Simulation summary

Within mBEEF, monoclinic Au6Fe2Ni (C2/m) is found to have a near-Fermi-level density of states (DOS, window half-width ≈ 0.2 eV) of 0.461 states/eV per atom, a spin polarisation of the electronic states near the Fermi level of -39.97 % and a maximum spin magnetic moment on a single atom of 3.335 μ_B.
Zn2HgSe3 (P1) was studied in LDA (remark: doubtful: the gap is so narrow that the bands may be inverted), where its average electron effective mass equals 0.21 m₀.
δ′-NbN (P63/mmc) (+3.38% shear strain between [0001] and [1-100]) was studied in PBEsol+DMFT, where its largest local d moment surviving at long times in the paramagnet equals 0.044 μ_B, its maximum equal-time d-shell moment equals 1.566 μ_B and its mass enhancement factor equals 1.074.
Within rVV10, rhombohedral CdPbTe2 (R3m) (remark: doubtful: it includes the strain energy of another functional's geometry) is found to have a formation energy from the elements of -0.23 eV per atom.
monoclinic F11La7O5 (C2) was studied in PBEsol (remark: doubtful), where its direction-averaged hole mass mh (harmonic mean) equals 4.963 m₀.
Cs2TeO2F4 (I4/mmm) (at 4 GPa) was studied in r²SCAN, where its mean atomic volume equals 18.5 Å3/atom.
Within PBEsol, cubic As4Zr3 (I-43d) is found to have a formation energy from the elements of -1.01 eV per atom.
Within rev-vdW-DF2, Sn2CdO3 (Pmn21) (on the lattice of Sn2MgO3) is found to have a calculated band-gap energy of 0.60 eV.
Within LDA, CuAg3 (Pm-3m) is found to have a ⟨vF⟩ of 9.652 10⁵ m/s.
Within LDA (VWN), cubic CoPtTiZn (F-43m) (remark: not the ground state) is found to have a net magnetization of 0.20 μ_B/atom.
tetragonal CeNiRhSbSn (P4/nmm) was studied in PBEsol+SOC, where its maximum spin magnetic moment on a single atom equals 0.307 μ_B and its maximum on-site orbital magnetic moment (absolute value) equals 0.411 μ_B.
Ru2NiPdSi2 (P4/mmm) was studied in HSE06, where its calculated band-gap energy equals 0.00 eV.